Simulation summary

Mo at the (11-21)[1-100] symmetric tilt grain boundary of hcp Ru, one solute atom per 0.84 nm²; RPBE (remark: the same calculation in r2SCAN missed its lab check); lowest segregation energy, referenced to a substitutional site in bulk Ru (negative values favour segregation): -0.16 eV
gaseous Si(NMe2)3(OEt), name: tris(dimethylamino)(ethoxy)silane; binary-encounter-Bethe (BEB) theory on Hartree-Fock orbitals with an ωB97M-V threshold (remark: not checked against measurements); total electron ionization cross section at 50 eV: 29.8 Å²; total electron ionization cross section at 70 eV: 32.1 Å²; total electron ionization cross section at 100 eV: 31.6 Å²; total electron ionization cross section at 200 eV: 25.4 Å²; total electron ionization cross section at 500 eV: 15.0 Å²; total electron ionization cross section at 1000 eV: 9.12 Å²
bare W(110), C atom (in C8H10O2Ru; bonded to O and Ru, and to 3 W of the surface) of the adsorbed product of the step Ru(dmbd)(CO)3 → Ru(dmbd)(CO)2* + CO* (dmbd = 2,3-dimethylbutadiene), coverage 0.88 per nm²; PBEsol ΔSCF on r²SCAN+rVV10 geometries (remark: its lab check passed, but had no case like this; the product may have lower forms); C 1s core-level binding energy relative to EF (calibrated against one experimental peak): 284.80 eV
diamond cubic Si (Fd-3m), interstitial C next to interstitial C, charge -1, spin 1/2, about Cs symmetry, nucleus: C with 3 Si at 1.79 to 1.86 Å, part of the defect and with the most spin; PBEsol on HSE06 geometries; isotropic ¹³C hyperfine coupling constant: 26.2 MHz; b(¹³C) (where A∥ = a + 2b): 29.9 MHz; ∫(ρ↑ − ρ↓) dV over the atom's Voronoi cell: 0.351 electrons